## SnSi2Ge3N8 [Pm, No. 6]
HSEsol results
calculated band gap: 3.64 eV

## Cd2Mg7ZnTe10 [Pm, No. 6]
HSE06@PBE results
calculated band gap: 2.32 eV

## chalcopyrite MgGeP2
PBEsol results
volume: 21.9 Å³/atom

## HfSn, (11-20) surface slab, ~8 Å thick, outermost Hf replaced by Rh
LDA results
work function: 4.52 eV

## ZnZrO3 (11-20) surface [R3c, No. 161], 10.6 Å thick film
LDA results
electron affinity: 3.71 eV

## NaLiTa2O6 [R3, No. 146], neutral Ta-on-Li antisite defect, 40 atoms per supercell, pure elements as reference
PBE results
formation energy: 4.12 eV

## Li3SrGaTe4 [P-43m, No. 215], neutral Ga-on-Te antisite defect, 36-atom simulation cell
HSE06+D3(BJ) results
remark: doubtful
calculated widest gap near the Fermi level: 0.914 eV
net spin moment of the cell: 1 μB

## alpha-WSi2, Mn replacing W, 1 of 9 replaced
PBE results
lattice constant a: 3.218 Å
lattice constant c: 7.829 Å
mean distance from the doped site to its 10 nearest neighbours: 2.587 Å
change in volume per atom: -1.213 %

## karrooite (MgTi2O5) [Cmcm], (001) surface, 10.0 Å film
PBEsol results
calculated band gap: 2.27 eV
experiment: bulk MgTi2O5 (pseudobrookite, Cmcm): band gap 3.4 eV

## LiGaS2, (11-20) surface slab, roughly 8 angstroms thick, using the ordered phase's crystallographic axes, outermost sulfur atoms replaced by selenium
PBEsol results
mean distance to the nearest neighbour: 2.262 Å
height between the outermost atoms: 6.897 Å
distance from a replaced site to the nearest atom of the rest of the film: 2.237 Å

## InTe [P63/mmc]
LDA results
remark: doubtful: the gap is so narrow that the bands may be inverted
mean electron effective mass: 0.05 m_e
experiment: InTe (tetragonal, I4/mcm): electron mass 0.09 m_e

## HgZnTe2 (11-20) surface [R3m, No. 160], 8.9 Å thick film
PBEsol results
surface energy: 0.21 J/m2

## sulvanite-type Cu3TaS4, As replacing S, doped with 25% arsenic
r2SCAN results
lattice constant a: 5.523 Å
mean distance from the doped site to its 4 nearest neighbours: 2.448 Å
change in volume per atom: 1.504 %

## Pt2GeSi [P21/m, No. 11]
PBE results
density of states within about 0.4 eV of the Fermi level: 0.282 states/eV per atom

## β-Ge3N4 (0001) surface, 7.7 Å thick film
r2SCAN results
surface energy: 2.29 J/m2

## chalcopyrite CuAlS2 [I-42d], (110) surface, 3.8 Å film
PET-MAD-S 1.6+D3(BJ) (machine-learned potential) results
surface energy: 0.66 J/m2